r2SCAN gives the interface between AlRh and HfO<sub>2</sub> (remark: a learned potential made the glass) a workfunction of the detached gate metal of 4.268 eV and an ideal work of separation with unrelaxed surfaces of 1.949 J m⁻². r2SCAN gives the interface between crystalline RuZn and ZrO<sub>2</sub>, with 2 O/nm² at the interface (remark: a learned potential made the glass) a workfunction of the detached gate metal of 5.236 eV and an ideal work of separation with unrelaxed surfaces of 1.670 J m⁻². r2SCAN predicts that the interface between largely disordered Pt<sub>3</sub>Sr and ZrO<sub>2</sub>, with 7 O/nm² at the interface (remark: a learned potential made the glass) has a workfunction of the detached gate metal of 3.087 eV. r2SCAN predicts that the interface between crystalline Hf<sub>3</sub>Re and HfO<sub>2</sub>, with 2 O/nm² at the interface (remark: a learned potential made the glass) has a workfunction of the detached gate metal of 4.033 eV and an ideal work of separation with unrelaxed surfaces of 3.906 J m⁻². r2SCAN predicts that the interface between crystalline Al<sub>3</sub>Tc and Al<sub>2</sub>O<sub>3</sub>, with 7 O/nm² at the interface (remark: a learned potential made the glass) has a workfunction of the detached gate metal of 4.828 eV and an ideal work of separation with unrelaxed surfaces of 3.237 J m⁻². r2SCAN predicts that the interface between largely disordered Tl<sub>3</sub>Ir and HfO<sub>2</sub>, with 4.5 O/nm² at the interface (remark: a learned potential made the glass) has a workfunction of the detached gate metal of 4.172 eV. r2SCAN gives the interface between Zn<sub>3</sub>La and ZrO<sub>2</sub> (remark: a learned potential made the glass) a workfunction of the detached gate metal of 2.616 eV and an ideal work of separation with unrelaxed surfaces of 2.581 J m⁻². r2SCAN predicts that the interface between largely disordered Ba<sub>3</sub>Ta and HfO<sub>2</sub> (remark: a learned potential made the glass) has a workfunction of the detached gate metal of 2.484 eV and an ideal work of separation with unrelaxed surfaces of 2.989 J m⁻².